{"formula": "Mn₃Se₄", "sg": "Fd3̄m", "case": "cell parameters taken from Ni₃Se₄", "xc": "DFT (PBEsol)", "net magnetic moment [μB/atom]": 1.14}